Calculated properties

[PBEsol ΔSCF on r2SCAN+rVV10 geometries] am-SiO₂ with a surface concentration of 4.1 Si-CH₃ moieties per nm², O atom (in a molecule with no bond to the surface; bonded to C and Hf) of intact adsorbed Hf(MeCp)2Me(OMe), adsorbed at an areal density of 0.69/nm² (remark: its lab check passed, but had no case like this; one small patch, and a learned potential made the glass): binding energy Eb of the oxygen 1s level with respect to the vacuum level of the surface without adsorbates (calibrated to one measured line) = 535.81 eV, EB(O 1s) − EB(substrate O 1s) = -1.49 eV